Relaxed structures from a DFT study of Mg on Si's site next to Mg on Si's site in SiO2 (P3221)

They can include metastable forms and reference structures, such as a clean host or a free molecule. Learned potentials proposed many of the starting structures, and made any amorphous part.

A periodic cell (Mg2O96Si46, charge -1, net moment 1 μB), relaxed in r2SCAN:
144
Lattice="-12.2978 4.2601 0 -2.4596 -12.7802 0 7.3787 4.2601 10.8319" pbc="T T T"
Si -8.52 -6.281 0.025
Si -3.628 -6.19 0.013
Si -10.969 -1.986 0.035
Si -6.073 -1.983 -0.001
Si -1.148 -1.945 0.035
O -4.604 -10.234 0.177
O -7.014 -6.086 0.573
O -2.138 -6.044 0.613
O -9.484 -1.8 0.624
O -7.062 2.475 0.625
O -4.62 -1.745 0.659
O -12.009 2.578 0.72
O -11.861 -5.819 0.827
Mg -2.966 -10.158 1.004
O -4.574 -6.729 1.205
O -7.049 -2.541 1.164
O -2.16 -2.458 1.199
O -11.964 -2.369 1.231
O -9.537 1.781 1.152
O -4.566 1.816 1.199
O -9.427 -6.763 1.256
Si -6.058 -6.532 1.801
Si -1.151 -6.437 1.837
Si -8.502 -2.283 1.817
Si -3.634 -2.27 1.822
Si -6.038 2.027 1.795
Si -10.965 2.051 1.84
Si -10.921 -6.488 1.876
O -1.945 0.536 2.203
O -0.621 0.744 2.193
O -11.432 -7.919 2.473
O -6.563 -7.904 2.472
O -4.146 -3.66 2.45
O -9.043 -3.642 2.486
O 0.801 -3.589 2.484
O -6.552 0.644 2.468
O -1.534 -7.781 2.593
O -3.281 -9.69 2.817
O -6.058 -5.376 2.937
O -1.173 -5.227 2.911
O -3.616 -1.189 3.042
O -8.421 -1.135 2.95
O 1.459 -1.139 3.038
O -6.03 3.156 2.962
O -10.764 -5.528 3.187
Si -2.551 -8.557 3.605
Si -7.537 -8.501 3.612
Si -5.089 -4.279 3.613
Si -0.17 -4.195 3.622
Si -7.496 0.011 3.612
Si -2.684 -0.019 3.627
Si -9.929 -4.268 3.694
Si -9.891 4.278 3.653
O -3.583 -7.443 4.206
O -8.437 -7.322 4.244
O -10.926 -3.139 4.273
O -5.98 -3.119 4.292
O -1.062 -3.043 4.32
O -8.451 1.133 4.267
O -3.577 1.14 4.272
O 1.469 1.157 4.295
O -1.601 -0.525 4.696
O -4.164 -4.938 4.757
O 0.727 -4.9 4.759
O -6.572 -0.616 4.783
O -8.972 3.641 4.832
O -4.199 3.628 4.81
O -1.656 -9.105 4.863
O -8.942 -4.783 4.873
Si -3.619 -6.335 5.362
Si 1.277 -6.266 5.417
Si -8.482 -6.227 5.433
Si -1.111 -1.882 5.434
Si -3.648 2.261 5.448
Si 1.32 2.273 5.448
Si -6.095 -2.003 5.455
Si -8.528 2.225 5.458
O -2.139 -6.092 5.95
O -9.557 -1.742 6.022
O -7.012 -6.039 6.059
O 0.326 -1.629 6.1
O -2.182 2.497 6.073
O 2.758 2.502 6.141
O -4.655 -1.742 6.152
O -7.09 2.373 6.169
O -4.573 -6.841 6.566
O 0.299 -6.75 6.608
O -7.132 -2.486 6.584
O 2.719 -2.534 6.577
O -2.141 -2.281 6.613
O -4.614 1.727 6.637
O 0.28 1.721 6.576
O -7.042 6.02 6.569
Si -6.017 -6.556 7.221
Si -1.192 -6.527 7.181
Si -8.583 -2.194 7.234
Si -1.166 1.995 7.223
Si 3.806 1.979 7.244
Si -3.611 -2.278 7.26
Si 1.293 -2.23 7.256
Si -6.059 1.951 7.335
O -3.983 -3.733 7.808
O 0.678 -3.594 7.846
O -4.13 4.852 7.848
O -1.697 -7.897 7.869
O 3.168 -7.794 7.936
O -1.745 0.617 7.871
O 3.305 0.578 7.881
O -6.491 0.595 8.106
O -1.234 -5.334 8.266
O 3.747 -5.227 8.268
O -5.917 -5.461 8.382
O 1.415 -1.138 8.441
O -5.999 3.139 8.431
O -1.084 3.097 8.4
O 3.892 3.062 8.422
O -3.62 -1.181 8.527
Si -5.042 -4.232 8.985
Si -0.289 -4.242 8.979
Si -5.039 4.278 9.047
Si -0.167 4.269 9.037
Si 2.246 -8.485 9.073
Si 4.623 -4.194 9.135
Si -2.594 -0.005 9.086
Si 2.338 0.031 9.055
O -5.924 -3.019 9.427
O -1.201 -3.074 9.629
O 3.707 -2.928 9.571
O 1.386 1.205 9.623
O 1.134 -7.481 9.656
O -5.94 5.426 9.73
O -1.116 5.404 9.666
O -3.601 1.07 9.759
Mg -5.244 -1.359 9.995
O 0.553 -4.924 10.143
O -4.114 -4.854 10.178
O -1.632 -0.604 10.222
O -4.056 3.64 10.161
O 0.75 3.66 10.223
O 5.684 3.676 10.212
O 3.23 -0.5 10.297
O 5.345 -4.813 10.418
Si 1.276 -6.256 10.746
Si -1.153 6.547 10.818

A periodic cell (Mg2O96Si46, charge -2), relaxed in r2SCAN:
144
Lattice="-12.2978 4.2601 0 -2.4596 -12.7802 0 7.3787 4.2601 10.8319" pbc="T T T"
Si -6.117 -2.009 0.003
Si -8.573 2.288 0.034
Si -5.932 -10.524 0.089
O -11.354 -5.655 0.351
O -10.252 -6.623 0.626
O -9.591 -1.807 0.643
O -7.065 2.487 0.608
O -4.437 -10.374 0.677
O -4.673 -1.773 0.681
O -12.007 2.413 0.691
O -2.409 -6.048 0.819
O -4.975 -6.727 0.904
O -7.589 -6.065 1.005
O -7.135 -2.585 1.116
O -2.199 -2.584 1.062
O -12.115 -2.429 1.065
O -9.539 1.766 1.23
O -4.554 1.824 1.224
O -1.802 -10.796 1.434
Si -6.275 -6.521 1.824
Si -1.233 -6.549 1.808
Si -8.586 -2.329 1.8
Si -3.599 -2.257 1.79
Si -6.061 2.017 1.783
Si -3.34 -10.754 1.851
Si -11.014 1.919 1.871
Mg -11.93 -6.404 2.106
O -9.138 -3.686 2.443
O -11.504 0.469 2.414
O -6.582 0.62 2.405
O -9.214 4.542 2.417
O -1.588 -7.965 2.479
O -6.582 -7.944 2.51
O -4.128 -3.595 2.516
O -1.444 0.626 2.484
O -8.43 -1.174 2.93
O -3.408 -1.084 2.883
O -3.572 -9.623 3.015
O -1.102 -5.462 3.014
O -5.981 -5.41 2.956
O -6.053 3.12 2.964
O 1.204 -1.364 3.158
O -11.125 -5.3 3.356
Si -7.582 -8.531 3.634
Si -2.565 -8.533 3.631
Si -5.079 -4.265 3.636
Si -0.162 -4.3 3.618
Si -7.503 -0.021 3.569
Si -2.463 0.031 3.576
Si -10.075 4.092 3.633
Si -10.045 -4.239 3.698
O -8.495 -7.352 4.235
O -3.426 -7.301 4.21
O -1.088 -3.1 4.183
O -3.428 1.167 4.208
O -6.063 -3.162 4.275
O -10.728 -2.907 4.333
O -8.445 1.095 4.256
O 1.357 1.085 4.274
O -6.52 -0.627 4.7
O -1.681 -9.171 4.819
O -4.146 -4.875 4.807
O -8.956 -4.791 4.798
O -1.619 -0.619 4.794
O -4.206 3.621 4.8
O 0.716 -4.799 4.883
O -9.203 3.555 4.897
Si -3.567 -6.251 5.421
Si -8.513 -6.212 5.386
Si -6.09 -2.009 5.412
Si -1.109 -2.024 5.395
Si -8.538 2.208 5.432
Si 1.309 2.21 5.425
Si -3.596 2.255 5.391
Si 1.336 -6.147 5.529
O -7.021 -6.065 5.99
O -4.612 -1.85 6.03
O -7.054 2.562 5.972
O -2.15 -5.969 6.14
O 0.343 -1.834 6.074
O 2.733 2.482 6.122
O -2.163 2.591 6.05
O -9.58 -1.542 6.279
O -4.581 -6.887 6.5
O -2.125 -2.538 6.538
O -4.615 1.698 6.521
O 0.301 -6.764 6.617
O 2.814 -2.606 6.628
O -7.133 -2.403 6.563
O 0.279 1.735 6.585
O -7.043 6.082 6.573
Si -6.035 -6.62 7.143
Si -6.084 1.99 7.137
Si -3.596 -2.363 7.184
Si 1.359 -2.29 7.248
Si -1.179 2.022 7.201
Si 3.801 2.03 7.231
Si -1.141 -6.508 7.287
Si -8.517 -2.145 7.346
O -6.741 0.639 7.681
O -1.79 0.64 7.745
O -4.147 4.771 7.732
O -4.027 -3.79 7.787
O -1.704 -7.884 7.915
O 3.245 -7.829 7.893
O 3.328 0.637 7.89
O 0.813 -3.631 7.95
O -5.919 -5.573 8.338
O -3.547 -1.209 8.323
O -5.997 3.063 8.349
O 1.432 -1.112 8.359
O -1.087 3.101 8.405
O 3.868 3.152 8.394
O -1.009 -5.428 8.48
O 3.9 -5.368 8.567
Si -5.09 -4.306 8.94
Si -2.66 -0.013 8.943
Si 2.327 0.06 9.012
Si -7.519 0.184 9.05
Si -5.047 4.22 8.95
Si 2.358 -8.502 9.055
Si -0.076 -4.282 9.128
Si -0.189 4.268 9.069
O -6.071 -3.166 9.336
O 3.729 -2.904 9.51
O -3.572 1.132 9.61
O 1.358 1.213 9.595
O -5.955 5.384 9.601
O -1.142 5.383 9.724
O 1.421 -7.401 9.767
O -1.036 -3.173 9.781
O -1.57 -0.576 9.997
O -4.089 3.639 10.108
O -4.181 -4.899 10.163
O -6.523 -0.081 10.22
O 5.761 3.608 10.18
O 0.742 3.657 10.243
O 0.917 -4.885 10.252
O 3.204 -0.474 10.257
Mg -5.877 -1.795 10.559
Si -1.421 -1.966 10.784
Si 3.612 -1.945 10.798
Si -3.654 2.238 10.784
Si 6.249 2.207 10.801

A periodic cell (Mg2O96Si46), relaxed in HSEsol:
144
Lattice="-12.3311 4.2716 0 -2.4662 -12.8149 0 7.3987 4.2716 10.8366" pbc="T T T"
Si -6.029 -10.773 0.035
Si -8.681 -6.393 0.043
O -9.538 -1.89 0.61
O -7.075 2.477 0.588
O -4.491 -10.767 0.738
O -10.112 -6.568 0.748
O -4.63 -1.727 0.669
O -12.018 2.526 0.654
O -2.367 -6.235 0.787
O -4.942 -6.732 0.93
Mg -2.298 -10.005 1.124
O -7.503 -6.067 1.069
O -12.647 -6.026 1.099
O -7.067 -2.535 1.127
O -2.161 -2.458 1.08
O -12.111 -2.259 1.07
O -9.537 1.817 1.12
O -1.9 0.683 1.188
O -4.63 1.751 1.185
Si -11.31 -6.454 1.844
Si -8.511 -2.294 1.786
Si -3.578 -2.207 1.783
Si -6.1 2.037 1.784
Si -10.972 2.069 1.787
Si -6.194 -6.513 1.895
Si -1.175 -6.382 1.855
O -9.013 -3.649 2.473
O -4.091 -3.539 2.512
O -11.446 0.712 2.498
O -6.626 0.698 2.488
O -1.45 0.693 2.496
O -11.445 -7.884 2.579
O -6.495 -7.92 2.604
O -3.155 -9.435 2.676
O -1.296 -7.661 2.789
O -1.172 -5.079 2.794
O -8.45 -1.125 2.886
O 1.416 -1.067 2.916
O -3.431 -1.045 2.896
O -6.018 3.211 2.877
O -10.901 -5.377 2.966
O -5.904 -5.371 2.981
Si -7.561 -8.531 3.635
Si -2.453 -8.436 3.639
Si -9.982 -4.249 3.61
Si -5.012 -4.218 3.646
Si -0.148 -4.138 3.584
Si -7.567 0.012 3.595
Si -2.546 0.076 3.605
Si -9.994 4.292 3.646
O -8.491 -7.354 4.207
O -10.903 -3.083 4.209
O 1.35 1.141 4.237
O -3.504 1.201 4.211
O -3.418 -7.294 4.266
O -5.991 -3.118 4.293
O -1.003 -2.967 4.279
O -8.557 1.094 4.256
O 0.662 -4.916 4.729
O -6.625 -0.622 4.738
O -9.087 -4.869 4.791
O -4.079 -4.827 4.803
O -1.595 -0.49 4.769
O -9.141 3.596 4.822
O -1.71 -9.157 4.895
O -4.306 3.603 4.854
Si -8.568 -6.264 5.389
Si 1.25 -6.265 5.37
Si -3.585 -6.224 5.441
Si -6.152 -1.994 5.431
Si -1.118 -1.876 5.447
Si -8.628 2.2 5.426
Si -3.684 2.247 5.426
Si 1.228 2.229 5.419
O -7.123 -6.024 6.036
O -9.658 -1.682 6.043
O -7.159 2.385 6.045
O 2.693 2.382 6.055
O -2.262 2.557 6.102
O -2.193 -5.959 6.208
O -4.731 -1.757 6.155
O 0.281 -1.694 6.204
O -4.663 -6.787 6.493
O 0.257 -6.819 6.507
O -7.222 -2.449 6.532
O -2.201 -2.319 6.549
O -4.687 1.628 6.528
O 0.184 1.681 6.531
O -7.12 6.014 6.513
O 2.704 -2.559 6.588
Si -6.094 -6.531 7.167
Si -3.661 -2.339 7.198
Si -8.658 -2.189 7.199
Si -6.13 1.92 7.185
Si 3.758 1.946 7.159
Si -1.229 2.021 7.208
Si -1.137 -6.557 7.258
Si 1.308 -2.248 7.318
O -3.994 -3.801 7.735
O 3.144 -7.838 7.83
O -4.18 4.906 7.78
O -1.669 -7.94 7.878
O -6.626 0.581 7.927
O 3.317 0.573 7.863
O -1.886 0.688 7.852
O 0.765 -3.597 7.998
O -5.973 -5.447 8.333
O 3.72 -5.327 8.337
O -6.012 3.092 8.276
O 3.808 3.1 8.27
O -1.044 3.093 8.384
O -0.909 -5.526 8.478
O -3.625 -1.279 8.488
O 1.463 -1.141 8.472
Si 2.344 -8.667 8.94
Si -5.036 -4.269 8.928
Si -4.971 4.125 8.927
Si 4.636 -4.207 9.042
Si -2.554 -0.149 9.024
Si -0.135 4.252 9.029
Si 2.39 0.031 9.055
Si 0.008 -4.403 9.16
O -5.827 -3.013 9.403
O 3.717 -2.979 9.545
O 1.454 1.193 9.647
O -1.083 5.376 9.666
O 1.408 -7.687 9.807
O -3.879 3.303 9.776
O -1.407 -0.862 9.87
O 5.864 3.361 9.853
O -5.806 5.1 9.879
O -0.928 -3.432 10.025
Mg -5.167 -1.37 10.01
O -3.556 0.687 9.995
O -4.106 -4.923 10.093
O 1.095 -5.097 10.153
O 3.323 -0.514 10.249
O 0.785 3.647 10.203
O -6.897 -0.519 10.285
Si 3.654 -1.986 10.814
Si -3.579 2.121 10.8
Si 6.327 2.141 10.778
Si 1.338 2.279 10.829
Si -1.139 6.543 10.776

A periodic cell (Mg2O96Si46, charge -1, net moment 1 μB), relaxed in HSEsol:
144
Lattice="-12.3311 4.2716 0 -2.4662 -12.8149 0 7.3987 4.2716 10.8366" pbc="T T T"
Si -8.543 -6.33 0.007
Si -3.637 -6.259 0.049
Si -10.992 -1.989 0.025
Si -1.135 -1.956 0.034
O -4.653 -10.223 0.189
O -7.037 -6.148 0.545
O -9.514 -1.798 0.616
O -7.081 2.463 0.622
O -2.16 -6.156 0.664
O -4.647 -1.76 0.681
O -12.033 2.54 0.717
O -11.818 -5.824 0.776
Mg -2.98 -10.257 0.935
O -7.082 -2.538 1.139
O -4.609 -6.752 1.226
O -2.177 -2.458 1.163
O -11.989 -2.315 1.224
O -9.553 1.839 1.163
O -4.59 1.844 1.173
O -9.43 -6.789 1.254
Si -6.093 -6.534 1.792
Si -8.521 -2.258 1.8
Si -3.628 -2.264 1.814
Si -10.974 2.109 1.848
Si -6.049 2.051 1.785
Si -10.917 -6.477 1.857
Si -1.115 -6.378 1.87
O -0.953 0.549 1.934
O -11.447 -7.875 2.49
O -6.581 -7.877 2.516
O -9.047 -3.596 2.506
O -4.136 -3.623 2.492
O -6.539 0.682 2.486
O -2.022 0.994 2.53
O -11.435 0.762 2.583
O -2.911 -9.716 2.701
O -1.381 -7.614 2.811
O -1.15 -5.058 2.793
O -6.094 -5.324 2.861
O -8.416 -1.091 2.899
O -6.032 3.196 2.923
O -3.549 -1.145 2.982
O 1.45 -1.026 2.974
O -10.756 -5.499 3.141
Si -2.41 -8.574 3.61
Si -7.56 -8.519 3.615
Si -5.094 -4.306 3.597
Si -0.139 -4.148 3.629
Si -7.485 0.016 3.599
Si -9.902 4.331 3.644
Si -9.927 -4.262 3.685
Si -2.747 0.02 3.707
O -3.583 -7.598 4.197
O -8.464 -7.366 4.268
O -10.925 -3.165 4.294
O -5.953 -3.176 4.348
O -8.424 1.117 4.292
O 1.503 1.164 4.341
O -1.015 -3.021 4.373
O -3.716 1.06 4.417
O -4.19 -5.077 4.67
O 0.685 -4.965 4.734
O -6.569 -0.668 4.733
O -1.63 -0.523 4.708
O -8.95 -4.817 4.846
O -8.996 3.62 4.78
O -4.229 3.599 4.79
O -1.614 -9.135 4.923
Si -3.663 -6.458 5.31
Si -8.522 -6.253 5.428
Si 1.245 -6.305 5.415
Si -8.57 2.226 5.447
Si -6.123 -2.028 5.46
Si -1.127 -1.857 5.465
Si -3.726 2.26 5.505
Si 1.313 2.264 5.493
O -2.209 -6.176 5.932
O -7.068 -6.065 6.072
O -9.649 -1.748 6.059
O -2.251 2.471 6.1
O -4.713 -1.746 6.194
O 0.279 -1.571 6.167
O -7.174 2.4 6.221
O 2.718 2.464 6.243
O -4.646 -6.931 6.494
O 2.664 -2.535 6.514
O -7.094 6.048 6.544
O 0.243 -6.79 6.575
O -7.204 -2.473 6.553
O -2.188 -2.255 6.605
O 0.218 1.71 6.556
O -4.693 1.806 6.706
Si -6.049 -6.599 7.194
Si -1.237 -6.549 7.152
Si -8.636 -2.188 7.231
Si -1.206 1.993 7.228
Si -3.641 -2.268 7.271
Si 1.283 -2.212 7.26
Si 3.826 1.973 7.283
Si -6.141 1.998 7.382
O -3.984 -3.727 7.804
O 0.663 -3.565 7.847
O -4.175 4.869 7.843
O -1.723 -7.883 7.903
O -1.775 0.631 7.904
O 3.379 0.576 7.949
O 3.185 -7.795 7.959
O -6.547 0.637 8.136
O -1.251 -5.31 8.176
O -5.874 -5.5 8.333
O 3.757 -5.231 8.25
O 1.489 -1.149 8.446
O -1.082 3.11 8.377
O 3.959 3.065 8.439
O -3.643 -1.179 8.533
O -6.069 3.184 8.467
Si -0.306 -4.26 8.938
Si -5.02 -4.281 8.963
Si -5.06 4.291 9.049
Si -0.165 4.259 9.042
Si 2.289 -8.515 9.087
Si 4.629 -4.229 9.144
Si -2.611 -0.02 9.106
Si 2.403 0.001 9.091
O -5.908 -3.095 9.448
O -1.21 -3.122 9.635
O 3.711 -2.994 9.632
O 1.177 -7.536 9.689
O 1.444 1.157 9.663
O -5.932 5.444 9.744
O -1.112 5.353 9.727
O -3.594 1.051 9.799
Mg -5.257 -1.426 9.993
O 0.528 -4.997 10.063
O -4.081 -4.922 10.125
O -4.059 3.623 10.118
O -1.634 -0.654 10.2
O 0.777 3.615 10.179
O 5.741 3.683 10.215
O 3.278 -0.557 10.323
O -6.967 -0.64 10.376
Si 1.267 -6.276 10.728
Si 1.321 2.257 10.831
Si -1.143 6.54 10.821

A periodic cell (Mg2O96Si46, charge -2), relaxed in HSEsol:
144
Lattice="-12.3311 4.2716 0 -2.4662 -12.8149 0 7.3987 4.2716 10.8366" pbc="T T T"
Si -6.142 -2.03 0.002
Si -8.601 2.272 0.04
Si -5.935 -10.57 0.09
O -11.375 -5.74 0.383
O -10.314 -6.71 0.52
O -7.105 2.469 0.627
O -4.455 -10.412 0.697
O -9.665 -1.818 0.677
O -4.725 -1.787 0.718
O -12.079 2.398 0.717
O -5.077 -6.718 0.841
O -2.493 -6.121 0.877
O -2.246 -2.592 1.022
O -12.208 -2.405 1.021
O -7.68 -6.083 1.062
O -7.198 -2.584 1.08
O -9.595 1.798 1.223
O -4.578 1.848 1.201
O -1.807 -10.773 1.434
Si -1.259 -6.559 1.812
Si -6.326 -6.505 1.82
Si -8.621 -2.316 1.798
Si -3.612 -2.239 1.789
Si -6.071 2.037 1.78
Si -3.34 -10.744 1.856
Si -11.059 1.933 1.876
Mg -12.042 -6.376 2.14
O -11.526 0.488 2.434
O -6.569 0.656 2.438
O -9.284 4.609 2.41
O -1.547 -7.969 2.518
O -6.583 -7.909 2.549
O -9.154 -3.656 2.474
O -1.408 0.682 2.52
O -4.122 -3.547 2.566
O -3.363 -1.044 2.832
O -5.972 -5.374 2.906
O -8.422 -1.146 2.894
O -6.04 3.165 2.926
O -3.566 -9.594 2.991
O -1.101 -5.449 2.983
O 1.208 -1.354 3.147
O -11.138 -5.29 3.33
Si -7.582 -8.549 3.634
Si -2.544 -8.549 3.638
Si -5.082 -4.263 3.639
Si -0.153 -4.315 3.615
Si -7.498 -0.019 3.566
Si -2.432 0.044 3.571
Si -10.107 4.107 3.622
Si -10.055 -4.252 3.703
O -3.38 -7.322 4.24
O -1.066 -3.126 4.204
O -3.405 1.148 4.23
O -8.503 -7.408 4.273
O -6.068 -3.193 4.311
O -8.44 1.074 4.274
O 1.366 1.062 4.304
O -10.724 -2.947 4.388
O -6.527 -0.66 4.677
O -1.683 -9.237 4.804
O -4.159 -4.913 4.786
O -8.967 -4.843 4.767
O -1.599 -0.644 4.765
O -9.213 3.536 4.847
O -4.203 3.594 4.771
O 0.716 -4.854 4.859
Si -3.582 -6.268 5.427
Si -8.544 -6.246 5.388
Si -6.124 -2.026 5.421
Si -1.113 -2.038 5.394
Si -8.565 2.204 5.419
Si -3.614 2.241 5.391
Si 1.294 2.192 5.437
Si 1.32 -6.18 5.545
O -7.069 -6.085 6.011
O -7.098 2.567 5.979
O -4.669 -1.863 6.075
O 0.319 -1.849 6.1
O 2.704 2.469 6.146
O -2.206 2.58 6.087
O -2.199 -5.964 6.186
O 2.667 -5.815 6.334
O -4.625 -6.905 6.465
O -2.166 -2.519 6.507
O -7.205 -2.389 6.538
O -4.664 1.697 6.489
O 0.25 -6.779 6.597
O 2.8 -2.601 6.598
O 0.242 1.738 6.574
O -7.094 6.115 6.555
Si -6.056 -6.622 7.137
Si -6.114 2.005 7.126
Si -3.613 -2.356 7.191
Si 1.366 -2.281 7.247
Si -1.197 2.032 7.216
Si 3.801 2.053 7.231
Si -1.163 -6.498 7.301
Si -8.561 -2.135 7.354
O -6.771 0.673 7.696
O -4.15 4.816 7.746
O -4.011 -3.78 7.805
O -1.79 0.664 7.795
O 3.26 -7.826 7.919
O 3.354 0.673 7.919
O -1.723 -7.856 7.952
O 0.838 -3.606 7.977
O -5.902 -5.561 8.304
O -3.538 -1.203 8.319
O 1.476 -1.092 8.332
O -5.989 3.089 8.315
O -1.069 3.128 8.389
O 3.889 3.19 8.367
O -0.977 -5.41 8.469
O 3.933 -5.372 8.562
Si -5.069 -4.322 8.939
Si -5.041 4.223 8.94
Si -2.655 -0.027 8.966
Si 2.362 0.059 9.017
Si 2.382 -8.533 9.056
Si -0.034 -4.292 9.136
Si -7.529 0.183 9.056
Si -0.182 4.277 9.081
O -6.04 -3.19 9.363
O 3.746 -2.94 9.538
O 1.391 1.186 9.628
O -5.946 5.357 9.629
O -3.567 1.092 9.658
O 1.459 -7.46 9.809
O -0.972 -3.203 9.835
O -1.14 5.351 9.776
O -1.574 -0.622 9.999
O -4.169 -4.959 10.133
O -4.076 3.609 10.063
O 5.794 3.57 10.142
O 0.962 -4.939 10.22
O 3.245 -0.504 10.237
O -6.527 -0.103 10.207
O 0.763 3.635 10.216
Mg -5.864 -1.801 10.556
Si -1.44 -2.004 10.797
Si 3.589 -1.973 10.804
Si -3.68 2.23 10.786
Si 6.257 2.184 10.799
